With rev-vdW-DF2, we obtain for the band of the rock of CH3 bonded to N (the 3rd highest in wavenumber of 4 such; one mode per cell) at the reacting site after the step O-H* + SiMe2(NMe2)2 → O-SiMe2(NMe2)* + HNMe2 on SiO<sub>2</sub>(101) (α-cristobalite, 4.9 single silanols/nm²) (1.6 nm² cell) (remark: not checked against measurements; the product may have lower forms) an IR intensity per cell with the field normal to the surface of 7.7 km/mol.
Calculations on an O atom (bonded to 1 In and 2 Ga; 3.51 Å from the defect) at an O vacancy holding one H (charge +1; as H on metal; the missing O was bonded to 3 In and 1 Ga; nearest metals In at 2.5 Å, In at 2.5 Å, In at 2.7 Å, Ga at 2.7 Å and In at 3.0 Å) in indium gallium oxide (amorphous, 1 In per 1 Ga) with DFT-r2SCAN (remark: such values missed their lab check; a learned potential made the glass; includes a lasting rearrangement of the glass) yield a C_Q (e²qQ/h) of ¹⁷O of 5.70 MHz and a quadrupolar asymmetry of 0.32.
With optB88-vdW//rev-vdW-DF2, we obtain for SiH<sub>3</sub>SiH<sub>2</sub> adsorbed on Mo(321) already carrying 5.4 Si adatoms per square nanometre (1.11 nm² cell) (remark: the same calculation in rev-vdW-DF2 missed its lab check on clean surfaces; a bond is so stretched that an adsorbate may be little more than its pieces; an adsorbate has partly split; an adsorbed state may be short-lived; the clean surface was searched harder than the layer) a change in adsorption energy relative to the clean surface (positive = weaker binding) of 0.39 eV.
With DFT-r2SCAN, we obtain for Ca on Hf's site next to interstitial F in monoclinic HfO2 (space group P21/c) (net spin 1 μB at charge -2 and 0 μB at charge -3, in a metastable form at charge -3) (remark: one charge is never the lowest (negative U); such barriers missed their lab check, and real ones can be far lower) a height of the crossing point above the initial-state minimum in the configuration coordinate diagram, electron capture at q = -2 of 0.23 eV.
Calculations on an O atom (bonded to 2 In and 2 Ga; 3.41 Å from the defect) at an O vacancy (charge 0; the missing O was bonded to 4 In; nearest metals In at 1.7 Å, In at 1.9 Å, In at 2.3 Å, In at 2.4 Å and Ga at 3.5 Å) in amorphous In-Ga oxide (In:Ga = 2:1) with DFT-r2SCAN (remark: such values missed their lab check; a learned potential made the glass; it may ionize in a larger cell; the sign means little, as η is near 1) yield a C_Q (e²qQ/h) of ¹⁷O of 3.39 MHz and a quadrupolar asymmetry of 0.96.
Calculations on the etch step (*Si)(*SiH)Si(OH)2 + HF(g) → (*SiH)SiF(OH)2 + *SiH (HF breaking the Si-Si back bond; once the site has reacted with 1 H2O) on Si(110) surface with each topmost Si atom bonded to one H atom (1.25 nm² cell) with HSE06-D3(BJ)//r2SCAN+rVV10 with a ωB97M-V cluster correction (remark: r2SCAN+rVV10 missed its lab check on barriers) yield a forward barrier from the adsorbed state of 1.64 eV, a ΔE‡ measured from the separated reactants of 1.15 eV and a reverse activation energy of 3.23 eV.
With DFT-r2SCAN, we obtain for hydrogen-occupied oxygen vacancy (one H) in a-Al-Sn-Zn-O, metal atomic ratio Al:Sn:Zn = 1:2:4 (charge 0, with H bonded to Zn at 1.67 Å, Zn at 1.70 Å, and 2.68 Å from the nearest O) (remark: a learned potential made the glass) a net Bader charge of H of -0.43 e.
With r2SCAN+rVV10, we obtain for one adsorbed Ta atom on a (100)-oriented Cu substrate compressed by 1.5% along both in-plane directions (remark: functionals disagree on its spin) an energy change on exchange with a surface atom of -1.448 eV.
Calculations on an extra La atom in amorphous Na2Si2O5 (Fermi level at mid-gap) with DFT-r2SCAN (remark: not checked against measurements; a learned potential made the glass) yield a minimum-energy charge state q of 3 e.
Calculations on Pd at the C position (Pd<sub>C</sub>) in cubic TiC (space group Fm-3m, cubic) with PBEsol on r2SCAN geometries (remark: not checked against measurements) yield a Pd impurity formation energy, referenced to bulk Pd and diamond of 4.51 eV.
Calculations on the reaction Ir(MeCp)(chd)* → Ir(cyclo[C(CH2)CHCHCHCH])(chd)* + H* on Ir(100) (chd: 1,3-cyclohexadiene) with harmonic transition-state theory on RPBE//rev-vdW-DF2 (remark: an adsorbate's ring lies on the surface, and has nearly left its metal) yield a decadic logarithm of the forward rate coefficient in s⁻¹ at 200 °C of 4.4, a decadic logarithm of the forward rate coefficient in s⁻¹ at 300 °C of 5.9, a decadic logarithm of the forward rate coefficient in s⁻¹ at 400 °C of 6.9 and a log10(k<sub>rev</sub>/s⁻¹) at 300 °C, per site at unit coverages of -3.8.
With LAK on r2SCAN geometries, we obtain for an O atom (bonded to 2 In and 2 Zn; 3.07 Å from the defect) at an O vacancy with one H 3.7 Å away (charge +1; as H on metal; the missing O was bonded to 3 In and 2 Zn; the metals nearest to the vacant site are Zn at 2.2 Å, In at 2.2 Å, In at 2.3 Å, In at 2.5 Å and Zn at 2.5 Å) in amorphous oxide with a metal composition of In:Ga:Zn = 2:1:3 (remark: such values missed their lab check; a learned potential made the glass) a C_Q (e²qQ/h) of ¹⁷O of -2.68 MHz.
Calculations on a Ga atom (neighbours O at 1.84, 1.87, 1.87, 1.87 and 2.25 Å; nearest metal Ga at 2.90 Å; 5.66 Å from the defect) at an O vacancy holding one H (charge 0; as H on metal; the missing O was bonded to 4 Ga; nearest metals Ga at 1.9 Å, Ga at 2.1 Å, Ga at 2.5 Å, Ga at 2.5 Å and Ga at 2.6 Å) in indium gallium oxide (amorphous, 1 In per 5 Ga) with LAK on r2SCAN geometries (remark: a learned potential made the glass; it may ionize in a larger cell; this form is never the stable one in HSE06) yield a s contribution to the local spin moment in the PAW sphere of 0.006 electrons, a p-electron spin moment of the atom within its PAW sphere of 0.005 electrons and a d-projected spin population within the atomic PAW sphere of 0.001 electrons.
Calculations on the reaction H2(g) + CH3* → H* + CH4(g) (exchange with a surface group; the molecule's H atom bonds to the surface group's C atom, and the rest of the molecule stays on the surface) at a surface In atom on InN (11-20) surface, otherwise clean (a neighbouring N bears H, 1.40 nm² cell) with transition-state theory on rev-vdW-DF2//r2SCAN+rVV10 (remark: not checked against measurements) yield a base-10 logarithm of the per-site rate (s⁻¹, per free site) of barrier crossing from the gas at 1 Torr and 400 °C of -5.0, a base-10 logarithm of the per-site rate (s⁻¹, per free site) of barrier crossing from the gas at 1 Torr and 550 °C of -3.6 and a base-10 logarithm of the per-site rate (s⁻¹, per free site) of barrier crossing from the gas at 1 Torr and 700 °C of -2.5.
Calculations on gaseous Cu(acac)(CO) (name: (acetylacetonato)(carbonyl)copper) with G0W0@ωB97X-D3(BJ)//ωB97X-D3(BJ) (remark: not checked against measurements) yield a binding energy of occupied level 25, counted from the highest, with levels of like energy grouped of 24.4 eV, a binding energy of occupied level 26, counted from the highest, with levels of like energy grouped of 31.1 eV and a binding energy of occupied level 27, counted from the highest, with levels of like energy grouped of 36.0 eV.
Calculations on the reaction Zr(MeCp)(CH3)* → Zr(MeCp)* + CH3* on Si-terminated ZrSi2(021) (axes c < a < b) with harmonic transition-state theory on r2SCAN+rVV10//rev-vdW-DF2 (remark: the same calculation in rev-vdW-DF2 missed its lab check on barriers) yield a decadic logarithm of the forward rate coefficient in s⁻¹ at 200 °C of 10.7, a decadic logarithm of the forward rate coefficient in s⁻¹ at 300 °C of 11.1, a decadic logarithm of the forward rate coefficient in s⁻¹ at 400 °C of 11.4 and a log10(k<sub>rev</sub>/s⁻¹) at 300 °C, per site at unit coverages of 0.1.
With r2SCAN with HSE06 band edges, we obtain for Cr at the Zr position (Cr<sub>Zr</sub>) in ordered Hf<sub>0.5</sub>Zr<sub>0.5</sub>O<sub>2</sub> (space group Cmmm, orthorhombic) (with the pure elements as reservoirs) (remark: not checked against measurements) an energy of defect formation with the Fermi level at the gap centre of 4.66 eV and a favoured charge state with the Fermi energy at the middle of the band gap of -1 e.
Calculations on P at the N position (P<sub>N</sub>) in w-AlN (net spin 0 μB at charge +2 and 1 μB at charge +1, in a metastable form at charge +2) with HISS (remark: a lower electronic state was found; such values missed their lab check) yield a vertical emission energy for radiative electron capture at charge state +2 of 2.23 eV and a vertical absorption energy for exciting a valence band electron to the defect at charge +2 of 4.39 eV.
With ωB97X-D3(BJ), we obtain for the gas-phase addition MoO2Cl2 + HBr → MoO(OH)BrCl2 an activation entropy at 298 K and 1 bar relative to the separated reactants on the singlet surface of -146.2 J/(mol K) and a ΔZPVE from the separated reactants to the singlet TS of 0.4 kJ mol⁻¹.
With LAK on r2SCAN geometries, we obtain for an O atom (of a hydroxyl; neighbours Ga at 1.91 Å (which has 3 O), Zn at 1.98 Å (4 O); H at 0.966 Å; 0.97 Å from the defect) at interstitial H (charge -1; as a hydroxyl; nearest metals Zn at 2.3 Å, Ga at 2.5 Å, Ga at 3.1 Å, Zn at 3.4 Å and Ga at 3.4 Å) in gallium zinc oxide (amorphous, 2 Ga per 1 Zn) (remark: such values missed their lab check; a learned potential made the glass; metals trap two of the electrons; the sign means little, as η is near 1) a C_Q (e²qQ/h) of ¹⁷O of -6.91 MHz and a quadrupolar asymmetry of 0.86.
With DFT-HSE06, we obtain for Sc at the Ga position complexed with Zn at the Ga position (Sc<sub>Ga</sub>–Zn<sub>Ga</sub>) in wurtzite GaN (space group P6<sub>3</sub>mc, hexagonal) (charge 0, spin 1/2, about Cs symmetry, nucleus: N with 2 Ga at 1.91 Å, 1 Zn at 1.97 Å and 1 Sc at 2.06 Å, 3.25 Å from the atom with the most spin) an atomic p spin population ρ<sub>p</sub> (PAW sphere) of 0.064 electrons.
With r2SCAN+rVV10//rev-vdW-DF2, we obtain for Al(CH<sub>3</sub>)<sub>2</sub>Cl* → Al(CH<sub>3</sub>)Cl* + CH<sub>3</sub>* on the (110) face of CoAl, Al/Co-terminated, with 3.3 CH<sub>2</sub>CHCH<sub>2</sub> nm⁻² preadsorbed (0.91 nm² cell) (remark: the same calculation in rev-vdW-DF2 missed its lab check on clean surfaces' barriers; the barrier may be too high, as the path starts above the reactants' lowest state; the saddle has no imaginary mode on a rigid slab; the slab's lower magnetic state isn't used) an activation energy from the adsorbed reactant of 0.63 eV, an energy of the activated complex relative to the reactant in the gas phase of -1.20 eV and an E<sub>TS</sub>(covered) − E<sub>TS</sub>(clean), both relative to the gas phase of 0.43 eV.
Calculations on aqueous [Ru(C2O4)3]³⁻ (octahedral, doublet, ligand bound by 6 carboxyl O; ligand, in any protonation state: oxalate) with B3LYP-D4/C-PCM with 12 explicit outer waters yield an average bond distance between Ru and the carboxyl O of the ligand of 2.046 Å, a number of solute–H···OH₂ hydrogen bonds to the outer waters of 0.00 and a n<sub>HB</sub> accepted from outer-shell waters of 10.
Calculations on the etch step *InCl + HCl(g) → *InCl-Cl + H (on 1 P), where Cl is shared with In (HCl splitting its H-Cl bond; once the site has reacted with 1 HCl) on bare InP(110) surface (1.47 nm² cell) with rev-vdW-DF2//r2SCAN+rVV10 (remark: not checked against measurements) yield an adsorption energy of the reactant in the initial state, negative when bound of -0.71 eV.
With DFT-HSE06, we obtain for O at the P position complexed with S at the P position (O<sub>P</sub>–S<sub>P</sub>) in cubic GaP (charge +1, spin 1/2, about Cs symmetry, nucleus: P with 4 Ga at 2.36 to 2.37 Å, 9.81 Å from the atom with the most spin) (remark: this charge is never the stable one; the isotropic part lacks core polarization) an isotropic ³¹P hyperfine coupling constant of 6.44 MHz and an anisotropic part of the ³¹P hyperfine tensor, (A∥ − a<sub>iso</sub>)/2 of 1.15 MHz.
Calculations on an O vacancy near the interface of a HfO<sub>2</sub> and SiO<sub>2</sub> bilayer on Si(110), HfO<sub>2</sub> outermost (0.9 Å into the amorphous HfO2 from interface 2, the first interface of SiO2 with HfO2, total charge +1, reaction: H in the O vacancy → the vacancy + H on a nearby anion) with HISS + transition-state theory with a kT/h prefactor (remark: one path at one site in one model; not checked against measurements) yield a common logarithm of the forward rate coefficient in s⁻¹, with zero-point correction, at 125 °C of -29.3 and a common logarithm of the forward rate coefficient in s⁻¹, with zero-point correction, at 400 °C of -11.8.
Calculations on the gas-phase ion-pair formation e⁻ + MgCp(SiMe3) → Mg(SiMe3)⁺ + Cp⁻ + e⁻ with r2SCAN-D4//ωB97X-D3(BJ) (remark: not checked against measurements) yield a 0 K thermochemical threshold energy of 7.65 eV.
With HISS, we obtain for an O vacancy with added F near the interface of Si4O5N2 on Si(001) (0.6 Å into the amorphous Si4O5N2 from interface 1) (remark: one site in one model; not checked against measurements) a passivation reaction energy ΔE<sub>r</sub> (products minus reactants, F<sub>2</sub> molecules as the atom reservoir, E<sub>F</sub> at mid-gap of Si) of -5.34 eV and a reaction energy ΔE of defect + HF → passivated defect + 1/2 H<sub>2</sub> (Fermi level at Si midgap, negative when exothermic) of -2.30 eV.
With r2SCAN with HSE06 band edges, we obtain for Si at the Se position (Si<sub>Se</sub>) in cubic ordered Mg<sub>0.125</sub>Zn<sub>0.875</sub>Se (space group F-43m, cubic) (an ordered alloy, on the 16e site with 4 Zn neighbours at a mean 2.47 Å) (remark: may be too deep; the host's gap may be too narrow) a transition level ε(+2/0) measured from the VBM of 0.61 eV and a transition level ε(+2/0) measured down from the CBM of 1.88 eV.
With optB88-vdW//rev-vdW-DF2, we obtain for the reaction HI* → H* + I* on Ru(0001) precovered with 1.3 dmpd per nm² (1.59 nm² cell, dmpd: 2,4-dimethylpentadienyl) (remark: the same calculation in rev-vdW-DF2 missed its lab check on clean surfaces' barriers; an adsorbed state may be short-lived; the saddle is mainly another motion than the bond's breaking) an activation energy from the adsorbed reactant of 0.20 eV.
Calculations on Al on Si's site next to O on C's site in 4H-SiC (space group P63mc) (4H polytype, charge +1, on the Si site with 4 C at 1.88 to 1.89 Å and the C site with 4 Si at 1.88 to 1.90 Å, atom: C with 3 Si at 1.84 to 1.87 Å and 1 Al at 1.94 Å, 1.9 Å from the defect) with PBEsol ΔSCF on r2SCAN geometries (remark: such values missed their lab check) yield a C 1s BE shift referenced to the same crystallographic site in the pristine host of -0.16 eV and a C 1s core-level binding energy shift relative to the average over C sites in the perfect crystal of -0.19 eV.
With ωB97M-V/SMD//B3LYP-D4 with no outer waters, we obtain for [Te(C<sub>6</sub>H<sub>6</sub>O<sub>7</sub>)(OH)<sub>2</sub>(H<sub>2</sub>O)](aq) (distorted octahedral, singlet, ligand bound by 1 alcohol O and 2 carboxyl O, protonated at carboxyl O ×2; ligand, in any protonation state: citrate) an E(HOMO) of -10.252 eV, an E<sub>LUMO</sub> (possibly a diffuse state) of 0.515 eV, a Gibbs energy of solvation in a continuum solvent of -173.5 kJ mol⁻¹ and a net dipole moment of 14.64 D.